At the r2SCAN level, Si-site B impurity at the Frank partial bounding an extrinsic stacking fault in elemental silicon (Fd-3m) (Burgers vector 1/3⟨111⟩, line along ⟨110⟩, fault plane (111), core structure: 5/7 ring, with every atom fourfold, one defect per 15.4 Å of line) (remark: this method missed its lab check) shows a segregation energy to the dislocation with E_F at VBM + 0.16 eV, sign chosen so that positive means attraction of 0.71 eV and a segregation energy to the dislocation with E_F at VBM + 0.42 eV, sign chosen so that positive means attraction of 0.71 eV.